Simulation summary

PBEsol gives Hf2MgSi2 (space group Immm) an electronic DOS in a window of about ±0.2 eV centered on the Fermi energy of 0.297 states/eV per atom.